LaPm₂Si₄ (Immm) was studied in r²SCAN, where its calculated density equals 5.66 g/cm³, its energy above the convex hull of competing phases equals -24 meV atom⁻¹ and its electronic DOS g(EF) equals 0.36 per eV per atom. CaCu₂Sn₂(2 1 1) (P4/nmm) was studied in r²SCAN, where its surface energy σ equals 0.89 J/m². Measurements on TaBe12 (I4/mmm) find a Young's modulus of 310 GPa (266 K). Within r²SCAN, TaBe₁₂ (I4/mmm) is found to have an elastic shear modulus of 152 GPa and a tensile modulus of 335 GPa. Within r2SCAN+rVV10, SrPd₃In₂(30-31) (P6/mmm) is found to have a surface energy σ of 1.26 J/m². Within HSE06, Tb₂CuGe₄O₁₂ (P-1) (remark: 4f moments left out; the magnetic order is undecided) is found to have a magnetization M of 0.00 μB/atom. The (010) surface of monoclinic Ga2S3 (Cc) was studied in r²SCAN, where its surface energy σ equals 0.45 J/m². Within r²SCAN, Ba₄Zn₃Al (Pmm2) is found to have a volume per atom of 35.3 Å³ per atom. Within B3LYP, BeZn₈In₇P₈S₈ (R3m) is found to have a calculated VBM–CBM gap of 0.00 eV. Within r²SCAN, an interstitial Al atom (Alᵢ) in zinc-blende CdS is found to have an intercalation voltage for one added Al atom of -1.02 V. Within r²SCAN, Pt6AlSn (P4/mmm) is found to have an E_form of -0.56 eV atom⁻¹. Heusler Co₂NbAl (Fm-3m) was studied in r²SCAN, where its E_form equals -0.46 eV atom⁻¹. Within r²SCAN, FeGe53 (F-43m) is found to have an E_form of 0.04 eV atom⁻¹. Sr2SiSe4 (Ama2) was studied in r2SCAN+rVV10, where its volume per atom equals 28.3 Å³ per atom. Within r²SCAN, Y₈Sc₂₄N₃₂Br (P1) (non-spin-polarized) is found to have a volume per atom of 12.4 Å³ per atom. V₅AlC₂(1 3 0) (Cmcm) was studied in r²SCAN, where its workfunction equals 4.55 eV. Zn₂SnGeN₄ (Pmn2₁) was studied in DD-r2SCANH with spin-orbit coupling, where its bandgap difference (lowest direct − fundamental, DD-r2SCANH) equals 0.00 eV.